With LAK on r2SCAN geometries, we obtain for an O atom (bonded to 2 In and 1 Ga at 1.82 to 2.17 Å) in low-density a-InGaZnO4 (ρ = 5.24 g/cm³) (pristine structure from quench run 2) (remark: such values missed their lab check; a learned potential made the glass) a ¹⁷O QCC (C_Q) of 4.94 MHz.
Calculations on gaseous CdO (name: cadmium monoxide) with B2GP-PLYP-D3(BJ)//ωB97X-D3(BJ) (remark: not checked against measurements; not a one-electron transition, so may not be a spectrum's first strong band; the neutral has a lower form) yield a vertical EA of 2.03 eV.
With r2SCAN+rVV10, we obtain for InCp adsorbed on fluorinated bixbyite In2O3(111), with 10.1 F per nm² (non-dissociative adsorption, θ = 0.56 nm⁻²) (remark: one of several forms of this termination; a bond of the surface opens) a surface deformation energy of 2.30 eV, a ΔE_def of the adsorbate of 0.55 eV, an adsorbate-surface interaction energy E_int at the adsorbed geometry of -4.39 eV and a non-local dispersion part of the adsorption energy of -0.32 eV.
Calculations on gaseous RhCp(NCMe) (name: (acetonitrile)(cyclopentadienyl)rhodium) with B2GP-PLYP-D3(BJ)//ωB97X-D3(BJ) (remark: not checked against measurements) yield an IP_vert of 5.78 eV, an adiabatic ionisation energy of 5.47 eV and an electron affinity (adiabatic) of 0.25 eV.
With PBE0-D3(BJ), we obtain for the gas-phase reaction Cd(NEtMe)2 → CdH(NEtMe) + MeN=CHMe (remark: not checked against measurements) a H_TS − H_reactants at 298 K, single step of 165.5 kJ mol⁻¹ and a ΔS‡ (298 K, 1 bar), one step of -11 J/(mol K).
With RPBE//rev-vdW-DF2, we obtain for the reaction CH3CH2CH2* → CH3CHCH2* + H* on Mo(321) a reaction barrier measured from the adsorbed reactant of 0.18 eV.
Calculations on gaseous Rh(PF3)3⁻ (anion of: tris(trifluorophosphine)rhodium) with ωB97M-V//ωB97X-D3(BJ) yield a multiplicity of the electronic ground state of 1.
Calculations on the etch step CH3Cl(g) → CH3 (on 1 O) + Cl (on 1 Zr) (CH3Cl breaking its C-Cl bond) on m-ZrO2(-111), clean surface (surface unit cell of 1.33 nm²) with r2SCAN+rVV10 yield a net Bader charge on the reacting Zr atom at the saddle point of 2.66 e, a net Bader charge on the reacting O atom at the saddle point of -1.18 e, a net Bader charge on the reacting C atom at the saddle point of 0.11 e and a net Bader charge on the reacting Cl atom at the saddle point of -0.58 e.